Simulation summary

Compound, Symmetry, Theory, Remark, Formation energy [eV/atom]
TaSiC2, P3m1, TPSS, doubtful: it includes the strain energy of another functional's geometry, 0.0
Nb₂Ga₃, Cmcm, PBEsol, -, -0.2
KReF₆, R3̄m, r2SCAN, -, -2.6
LuAsO₄, P4/nbm, r2SCAN, -, -2.6